Task: estimate the DFT-PBEsol result for Al6N2P2SbAs in P1 (remark: doubtful: it relaxed to a cell whose proportions differ from the given one's by over 8%).
Answer: K0 95 GPa

Task: estimate the DFT-PBEsol result for lime (calcium oxide) (at 4 GPa).
Answer: low-frequency dielectric constant 14.1
Experimentally, CaO (Fm-3m) at ambient pressure has a static permittivity of 11.6.